Calculated properties

Compound	Symmetry	Theory	Total magnetic moment per atom [Bohr magnetons per atom]
CsMnCu3As2	Pnma	r2SCAN+rVV10	0.00
Cs3Ag3P2	R-3m	r2SCAN+rVV10	0.00
GeP3	R-3m	GGA-PBE	0.00
CaMnCr2O6	Amm2	r2SCAN+U	0.00
PtAu	R3m	r²SCAN	0.06
Pa2ZrO6S	P-3m1	r2SCAN+rVV10	0.00
Cu2(SO4)3	R-3	r²SCAN	0.24
Zn3MnTe4	P-43m	r2SCAN+rVV10	0.00
Cs2NaLuCl6 double perovskite	-	PBE0	0.00
KAgTe	P4/nmm	HSEsol	0.00
CoAlSi	I4/mmm	r²SCAN	0.00
La3MnGaSe7	P63	r²SCAN	0.00
Rb2KFeF5	P4/nmm	r2SCAN+U	0.00
LaGaSi	I41md	GGA-PBE	0.00
Mn3N2	P63/mmc	GGA-PBE	0.00
VNiPt	Imm2	r²SCAN	0.00
URu3Si2	P6/mmm	GGA-PBE	0.24
Lu2Co3Rh3B4	P2/m	r²SCAN	0.00
BaIrSi3	I4mm	r²SCAN	0.00
Mg2FeTiO6	R3	GGA-PBE	0.20
Li3Hg	I4132	r²SCAN	0.00
SrYCuH6	I4mm	r2SCANh	0.00
ScB3C	Pbam	r²SCAN	0.00
La3Pd3SbP2	Cmcm	r²SCAN	0.00
FeSnF6	R-3	GGA-PBE	0.50
LiNiVO4	Cmcm	r2SCAN+U	0.00
ZrNb2Fe3C	I41/amd	r²SCAN	0.83
GdLu2ScAl4	P4/mmm	r²SCAN	0.90
Ba3Cu6O8Br2	P4/mmm	r2SCAN+rVV10	0.00
CuInI2	I4/mcm	HSE	0.00
ZnCrWO7	P21	r²SCAN	0.00
RbOH	Cmc21	r2SCAN+rVV10	0.00